{"compound": "YbHg3", "space_group": "P6_3/mmc", "method": "DFT-r2SCAN", "net magnetization [μB per atom]": 0.00}
{"compound": "CoNiBe3", "space_group": "I4mm", "method": "DFT-r2SCAN", "net magnetization [μB per atom]": 0.00}